Computed values

gaseous GeEtCl, name: chloro(ethyl)germanium / B2GP-PLYP-D3(BJ)//ωB97X-D3(BJ) (remark: not checked against measurements) / vertical ionisation energy (VIE) 8.80 eV / IP_ad 8.42 eV / vertical first electron affinity 0.82 eV / adiabatic electron affinity (AEA) 1.04 eV / vertical detachment energy of the anion 1.18 eV
gaseous GePhCl3, name: trichloro(phenyl)germane / ωB97M-V//ωB97X-D3(BJ) (remark: not checked against measurements) / vertical ionisation energy (VIE) 9.72 eV / IP_ad 9.42 eV / adiabatic electron affinity (AEA) 1.35 eV / vertical detachment energy of the anion 3.16 eV
gaseous CuH(acac), name: (acetylacetonato)hydridocopper / B2GP-PLYP-D3(BJ)//ωB97X-D3(BJ) (remark: not checked against measurements) / vertical ionisation energy (VIE) 8.91 eV / adiabatic ionization potential with rearrangement of the cation 5.76 eV
gaseous GeCl2(NEtMe), name: dichloro(ethylmethylamido)germanium / PBE0-D3(BJ)//ωB97X-D3(BJ) (remark: not checked against measurements) / vertical ionisation energy (VIE) 8.08 eV / vertical first electron affinity 2.01 eV / adiabatic electron affinity (AEA) 2.88 eV / vertical detachment energy of the anion 3.61 eV
gaseous AlMe2(NH2), name: amidodimethylaluminium / B2GP-PLYP-D3(BJ)//ωB97X-D3(BJ) / vertical ionisation energy (VIE) 9.61 eV
gaseous AlH2(nPr), name: dihydrido(propyl)aluminium / B2GP-PLYP-D3(BJ)//ωB97X-D3(BJ) / vertical ionisation energy (VIE) 9.72 eV / IP_ad 8.70 eV
gaseous SeHF, name: fluorohydridoselenium / CCSD(T)//ωB97X-D3(BJ) (remark: not checked against measurements) / vertical ionisation energy (VIE) 9.95 eV / IP_ad 9.86 eV / vertical first electron affinity 0.08 eV / vertical detachment energy of the anion 2.46 eV
gaseous BF, name: boron monofluoride / B2GP-PLYP-D3(BJ)//ωB97X-D3(BJ) / vertical ionisation energy (VIE) 10.97 eV / IP_ad 10.88 eV
gaseous SeOBr2, name: dibromooxoselenium / CCSD(T)//ωB97X-D3(BJ) (remark: not checked against measurements) / vertical ionisation energy (VIE) 10.59 eV / IP_ad 10.46 eV / vertical first electron affinity 1.27 eV / adiabatic electron affinity (AEA) 2.87 eV / vertical detachment energy of the anion 4.28 eV
gaseous SiH2(PH3), name: dihydrido(phosphine)silicon / CCSD(T)//ωB97X-D3(BJ) (remark: not checked against measurements) / vertical ionisation energy (VIE) 8.08 eV / IP_ad 7.41 eV / adiabatic electron affinity (AEA) 0.10 eV / vertical detachment energy of the anion 0.80 eV
gaseous Sn(allyl)2, name: bis(allyl)tin / PBE0-D3(BJ)//ωB97X-D3(BJ) (remark: not checked against measurements) / vertical ionisation energy (VIE) 7.51 eV / adiabatic ionization potential with rearrangement of the cation 7.04 eV / electron affinity (adiabatic, anion rearranged) 0.76 eV / anion VDE (rearranged anion structure) 1.25 eV
gaseous OsF6, name: osmium hexafluoride / r2SCAN-D4//ωB97X-D3(BJ) (remark: not checked against measurements) / vertical ionisation energy (VIE) 11.77 eV / IP_ad 11.76 eV / vertical first electron affinity 4.52 eV / adiabatic electron affinity (AEA) 4.87 eV / vertical detachment energy of the anion 5.16 eV
gaseous HfCl4(NHMe2), name: tetrachloro(dimethylamine)hafnium / PBE0-D3(BJ)//ωB97X-D3(BJ) (remark: not checked against measurements) / vertical ionisation energy (VIE) 10.41 eV / adiabatic IE to a weakly bound cationic complex of fragments 8.73 eV / vertical first electron affinity 0.33 eV / adiabatic electron affinity (AEA) 0.70 eV / vertical detachment energy of the anion 1.51 eV
gaseous Ru(allyl)Br(CO), name: (allyl)bromo(carbonyl)ruthenium / r2SCAN-D4//ωB97X-D3(BJ) (remark: not checked against measurements) / vertical ionisation energy (VIE) 8.34 eV / IP_ad 8.13 eV / vertical first electron affinity 0.77 eV / adiabatic electron affinity (AEA) 1.69 eV / vertical detachment energy of the anion 2.85 eV
gaseous Si(SH)3, name: tris(sulfanyl)silicon / PBE0-D3(BJ)//ωB97X-D3(BJ) (remark: not checked against measurements) / vertical ionisation energy (VIE) 7.77 eV / IP_ad 6.76 eV / vertical first electron affinity 1.32 eV / adiabatic electron affinity (AEA) 2.15 eV / vertical detachment energy of the anion 2.98 eV
gaseous W(CO)5, name: pentacarbonyltungsten / ωB97M-V//ωB97X-D3(BJ) (remark: not checked against measurements; far from the other functionals) / vertical ionisation energy (VIE) 8.08 eV / IP_ad 7.90 eV